DFT results

When the (100) surface of InAl4Sb5 (space group I-4) (19.7 Å film) is calculated with HISS+SOC (remark: doubtful: it includes the strain energy of another functional's geometry), the E_surf is 1.09 J/m². When the (0001) surface of CoAl3 (space group P63/mmc) (7.5 Å film) is calculated with LDA (remark: doubtful: it includes the strain energy of another functional's geometry), the E_surf is 1.78 J/m². When the (11-20) surface of LaLuO3 (space group P3m1) (5.6 Å film) is calculated with r²SCAN, the E_surf is 1.32 J/m². We ran HSE06 on the (10-10) surface plane of Ag3AsCa3Sb2 (space group No. 189) (6.3 Å slab) (remark: doubtful: it includes the strain energy of another functional's geometry) and found that its E_surf is 0.87 J/m². We ran PBEsol on the (100) surface plane of EuRhSi3 (space group No. 107) (4.2 Å slab) and found that its E_surf is 1.41 J/m². When the (11-20) surface plane of Cd2MgS2Te (space group No. 156) (6.4 Å slab) is calculated with HISS+SOC (remark: doubtful: it includes the strain energy of another functional's geometry), the E_surf is 0.38 J/m². When the (100) surface plane of sodium aurate (space group No. 63) (9.0 Å slab) is calculated with HSE06, the E_surf is 0.21 J/m². When the (101) surface plane of Ir8Pt (space group No. 139) (10.4 Å slab) is calculated with PBEsol, the E_surf is 3.21 J/m². When the (11-20) surface of 2H-YCuO2 (space group P63/mmc) (8.8 Å film) is calculated with vdW-DF3-opt1 (remark: doubtful: it includes the strain energy of another functional's geometry), the E_surf is 1.20 J/m². We ran rev-vdW-DF2 on the (11-20) surface plane of Ge3SeSn2Te4 (space group No. 160) (4.3 Å slab) (remark: doubtful: it includes the strain energy of another functional's geometry) and found that its E_surf is 0.36 J/m². When the (10-10) surface plane of BaCaF2 (space group No. 166) (5.0 Å slab) is calculated with PBEsol, the E_surf is 0.51 J/m². When the (101) surface plane of Mo4NiTa5 (space group No. 123) (9.4 Å slab) is calculated with HSE12s (remark: doubtful: it includes the strain energy of another functional's geometry), the E_surf is 3.37 J/m². We ran PBEsol on the (010) surface plane of AsPVW (space group No. 31) (17.1 Å slab) and found that its E_surf is 2.23 J/m². When the (11-20) surface plane of Al3CuIr2Ru2 (space group No. 166) (10.5 Å slab) is calculated with PBEsol, the E_surf is 2.52 J/m². When the (10-10) surface of La3AuGa3Ge2 (space group P-62m) (12.6 Å film) is calculated with N12 (remark: doubtful: it includes the strain energy of another functional's geometry), the E_surf is 1.02 J/m². We ran LDA on the (100) surface plane of AlPd2SrZn (space group No. 119) (8.3 Å slab) (remark: doubtful: it includes the strain energy of another functional's geometry) and found that its E_surf is 1.20 J/m².